{"formula": "(11-20)-oriented Sn2Mg2As3 surface", "sg": "R3m, rhombohedral", "case": "10.1 Å film", "xc": "LDA", "density of states within about 0.2 eV of the Fermi level [states/eV per atom]": 0.160}
{"formula": "(010)-oriented FeCo surface", "sg": "Cmmm, orthorhombic", "case": "8.0 Å film", "xc": "PBEsol", "density of states within about 0.2 eV of the Fermi level [states/eV per atom]": 0.992, "spin polarisation near the Fermi level [%]": -67.06, "largest spin moment on one atom [μB]": 2.797}
{"formula": "(10-10)-oriented ReTiSi surface", "sg": "P-62m, hexagonal", "case": "7.9 Å film", "xc": "r2SCAN", "density of states within about 0.2 eV of the Fermi level [states/eV per atom]": 0.741}
{"formula": "V", "case": "(110) film, about 11 Å thick, with W for the outermost V", "xc": "LDA", "density of states within about 0.2 eV of the Fermi level [states/eV per atom]": 1.086}
{"formula": "(110)-oriented rock-salt ZrC surface", "case": "6.7 Å film", "xc": "optB86b-vdW", "density of states within about 0.2 eV of the Fermi level [states/eV per atom]": 0.298}
{"formula": "Nb2W3Mo2", "sg": "C2/m", "case": "(100) surface, 4.9 Å film", "xc": "r2SCAN", "density of states within about 0.2 eV of the Fermi level [states/eV per atom]": 1.230}
{"formula": "Pt3Sc", "case": "(111) film, about 9 Å thick, with Zn for the outermost Sc", "xc": "PBE", "density of states within about 0.2 eV of the Fermi level [states/eV per atom]": 0.880}
{"formula": "NbN", "case": "(11-20) film, about 9 Å thick, with Al for the outermost Nb", "xc": "PBE", "remark": "doubtful", "density of states within about 0.2 eV of the Fermi level [states/eV per atom]": 0.152}
{"formula": "(010)-oriented ordered Zr0.5Ti0.5Si surface", "sg": "Pmn21, orthorhombic", "case": "6.7 Å film", "xc": "PBEsol", "density of states within about 0.2 eV of the Fermi level [states/eV per atom]": 0.561}
{"formula": "Cu2Co", "sg": "I4/mmm, tetragonal", "xc": "PBE", "density of states within about 0.2 eV of the Fermi level [states/eV per atom]": 0.790, "mean Fermi velocity [10⁵ m/s]": 3.685, "spin polarisation near the Fermi level [%]": -62.25, "largest spin moment on one atom [μB]": 1.690}
{"formula": "Ge2Si", "sg": "I4/mmm", "case": "sheet, 2 layers", "xc": "LDA", "remark": "doubtful", "density of states within about 0.2 eV of the Fermi level [states/eV per atom]": 0.363}
{"formula": "(100)-oriented Al6VY surface", "sg": "I4mm, tetragonal", "case": "8.0 Å film", "xc": "LDA", "density of states within about 0.2 eV of the Fermi level [states/eV per atom]": 0.585}
{"formula": "TiGeSi", "sg": "F222", "case": "(110) surface, 8.5 Å film", "xc": "RPBE", "density of states within about 0.2 eV of the Fermi level [states/eV per atom]": 0.533}
{"formula": "ZrTe2", "sg": "P-3m1, trigonal", "xc": "LDA", "density of states within about 0.2 eV of the Fermi level [states/eV per atom]": 0.343, "mean Fermi velocity [10⁵ m/s]": 5.348}
{"formula": "NbTiN2", "sg": "I41/amd, tetragonal", "xc": "r2SCAN", "density of states within about 0.2 eV of the Fermi level [states/eV per atom]": 0.444}
{"formula": "(001)-oriented AgW2 surface", "sg": "Fmmm, orthorhombic", "case": "13.9 Å film", "xc": "LDA", "density of states within about 0.2 eV of the Fermi level [states/eV per atom]": 0.789}
{"formula": "(110)-oriented InCuAuLi surface", "sg": "F-43m, cubic", "case": "8.8 Å film", "xc": "PBEsol", "density of states within about 0.2 eV of the Fermi level [states/eV per atom]": 0.385}
{"formula": "(100)-oriented C54 TiSi2 surface", "case": "4.8 Å film", "xc": "LDA", "density of states within about 0.2 eV of the Fermi level [states/eV per atom]": 0.605}
{"formula": "MgCu", "sg": "P4mm", "case": "(110) surface, 6.6 Å film", "xc": "PBEsol", "remark": "doubtful", "density of states within about 0.2 eV of the Fermi level [states/eV per atom]": 0.456}
{"formula": "Ta", "sg": "Pm-3n", "xc": "PBE+rVV10L", "density of states within about 0.2 eV of the Fermi level [states/eV per atom]": 0.963}
{"formula": "ZrYCl2", "sg": "R3m, rhombohedral", "case": "sheet, 2 layers", "xc": "LDA", "density of states within about 0.2 eV of the Fermi level [states/eV per atom]": 0.946}
{"formula": "2H-TaS2", "sg": "P63/mmc", "case": "sheet, 1 layer", "xc": "PBE+D3(BJ)", "density of states within about 0.2 eV of the Fermi level [states/eV per atom]": 0.746}
{"formula": "PdNi3", "case": "(111) film, about 8 Å thick, with Co for the outermost Ni", "xc": "PBEsol", "density of states within about 0.2 eV of the Fermi level [states/eV per atom]": 1.302, "spin polarisation near the Fermi level [%]": -78.11, "largest spin moment on one atom [μB]": 1.941}
{"formula": "(001)-oriented NbTa2C3 surface", "sg": "I4/mmm, tetragonal", "case": "20.2 Å film", "xc": "PBEsol", "density of states within about 0.2 eV of the Fermi level [states/eV per atom]": 0.304}
{"formula": "(110)-oriented InLi3 surface", "sg": "Fm-3m, cubic", "case": "4.7 Å film", "xc": "PBEsol", "remark": "doubtful", "density of states within about 0.2 eV of the Fermi level [states/eV per atom]": 0.418}
{"formula": "Au", "xc": "r2SCAN", "density of states within about 0.2 eV of the Fermi level [states/eV per atom]": 0.262, "mean Fermi velocity [10⁵ m/s]": 14.48}
{"formula": "ordered NbAs0.5P0.5", "sg": "Imm2, orthorhombic", "xc": "optB88-vdW", "remark": "doubtful", "density of states within about 0.2 eV of the Fermi level [states/eV per atom]": 0.189, "mean Fermi velocity [10⁵ m/s]": 3.047}
{"formula": "SnLa2", "sg": "P63/mmc, hexagonal", "xc": "PBE", "density of states within about 0.2 eV of the Fermi level [states/eV per atom]": 1.753}
{"formula": "(010)-oriented CoScSi surface", "sg": "Pnma, orthorhombic", "case": "7.9 Å film", "xc": "r2SCAN", "density of states within about 0.2 eV of the Fermi level [states/eV per atom]": 0.843}
{"formula": "B2 AuMg", "sg": "Pm-3m, cubic", "xc": "PBEsol", "density of states within about 0.2 eV of the Fermi level [states/eV per atom]": 0.271, "mean Fermi velocity [10⁵ m/s]": 13.04}
{"formula": "RuNiAl3", "sg": "I4mm", "case": "(110) surface, 8.7 Å film", "xc": "r2SCAN", "density of states within about 0.2 eV of the Fermi level [states/eV per atom]": 0.421}
{"formula": "VS2", "sg": "R-3m", "xc": "PBE+D3(BJ)", "density of states within about 0.2 eV of the Fermi level [states/eV per atom]": 0.704, "mean Fermi velocity [10⁵ m/s]": 3.249}